First-principles data

Q: What does hybrid DFT (HSE06) give for Ca on Al's site next to F on O's site in alpha-Al2O3 (R-3c) (charge -1, spin 1/2, about C1 symmetry, nucleus: O with 4 Al at 1.82 to 2.04 Å, 2.03 Å from the atom with the most spin) (remark: this charge is never the stable one)?
A: The isotropic ¹⁷O hyperfine coupling a is -151 MHz, the axial ¹⁷O hyperfine coupling b (A∥ = a + 2b) is -10.4 MHz, the quadrupole coupling eQVzz/h of ¹⁷O is 2.41 MHz, the field-gradient asymmetry η is 0.63, the net spin on the atom (in its Voronoi cell) is 0.099 electrons and the net s spin on the atom (in its PAW sphere) is 0.016 electrons.

Q: What does hybrid DFT (HSE06) give for the Zr-Zr pair (Zr_Hf–Zr_Hf) in monoclinic hafnium dioxide (P2_1/c) (charge -1, spin 1/2, about C1 symmetry, nucleus: O with 2 Hf at 2.00 to 2.10 Å and 1 Zr at 2.09 Å, 2.09 Å from the atom with the most spin)?
A: The isotropic ¹⁷O hyperfine coupling a is -1.74 MHz, the axial ¹⁷O hyperfine coupling b (A∥ = a + 2b) is -3.58 MHz, the quadrupole coupling eQVzz/h of ¹⁷O is 1.09 MHz, the field-gradient asymmetry η is 0.36, the net spin on the atom (in its Voronoi cell) is 0.054 electrons and the net p spin on the atom (in its PAW sphere) is 0.011 electrons.